Simulation summary

monoclinic CrN6Nb11 in Cm, No. 8 by r2SCAN meta-GGA → G 128 GPa, elastic modulus 328 GPa
Tl2Hg3PoTe3 in P-1 by r2SCAN+rVV10 → G 12 GPa, elastic modulus 31 GPa
orthorhombic Al5PSr3 in Pmmn, No. 59 by r2SCAN meta-GGA → V/N 24.9 Å^3/atom
ErNi2ScO5 in P-1 by r2SCAN+U (remark: 4f moments left out) → maximum local magnetic moment 1.68 μ_B, E(lowest non-FM order) − E(FM) -46 meV per magnetic atom